- bare CoSi2(111), ending in a Si-Co-Si trilayer, surface Si atom (bonded to 4 Co and Si, and to Ti of the adsorbate; 1.5 Å below the adsorbate-free surface's top heavy atom) beside reacted TiBr4 (split into Br3Ti (on Co and Si) and Br (on Co and Si)), coverage 0.91 per nm²: r2SCAN+rVV10 (remark: other products may be lower) min. Si-Co bond distance 2.24 angstrom, longest Si-Co bond distance 2.33 angstrom, length of the Si–Si bond 2.54 angstrom, surface–adsorbate Si–Ti bond length 2.83 angstrom